Q: What does RPBE//r²SCAN+rVV10 give for the reaction Cl* + SiH3* → SiH3Cl (ligand's removal by a reducing agent's fragment; following SiH3Cl → SiH3* + Cl*; the grafted Si is bonded to three W of the surface) on clean W(110) (lateral cell area of 1.13 nm²) (remark: not checked against measurements)?
A: The reaction energy (to the separated products) is 2.58 eV.

Q: What does PBEsol on r²SCAN+rVV10 geometries give for an unsupported (101) nanosheet comprising 6 cationic layers of t-HfO2 (P42/nmc) (indexed on a 3.6 × 3.6 × 5.2 Å cell, with 2 H2O taken up on each face, doped with 1 Ti for Hf per 45 Å² cell, dopants in the middle layers) (remark: not checked against measurements)?
A: The solution energy (taking up rutile TiO2 and giving off monoclinic HfO2) is 0.112 eV per Ti.

Q: What does PBEsol ΔSCF on HSE06 geometries give for a Ga atom (bonded to 3 N at 1.99 to 2.00 Å; 0.0 Å from the defect's centre; 0.7 Å into the GaN from the interface at the Ga face (0001) of GaN) at a Ga dangling bond (backed by three N) (charge 0; spin moment 1 μB; 0.7 Å into the GaN from the interface at the Ga face (0001) of GaN) in a stack of GaN(0001)–HfO2 interface structure (remark: atoms' shifts narrowly missed their lab check; one small model of the interface)?
A: The initial-state part of the Ga 2p shift (relative to the same atom without the defect) is 0.11 eV and the final-state (screening) part of the Ga 2p shift (relative to the same atom without the defect) is -0.12 eV.

Q: What does r²SCAN molecular dynamics give for one impact of a neutral 50 eV Ar atom on reconstructed β-Si3N4(0001) surface, free of adsorbates (55° from the surface normal, b = 0.82 Å from N (0.5 Å below top) and b = 1.53 Å from Si (1.9 Å below top), T_slab = 0 K, depth below the uppermost host atom, negative above) (remark: one trajectory, not a mean)?
A: The depth of the projectile (at 0.8 fs) is -2.77 Å, the depth of the projectile (at 5 fs) is -2.40 Å, the depth of the projectile (at 9.2 fs) is -2.02 Å, the depth of the projectile (at 13.4 fs) is -1.65 Å, the depth of the projectile (at 17.6 fs) is -1.28 Å and the depth of the projectile (at 21.7 fs) is -0.91 Å.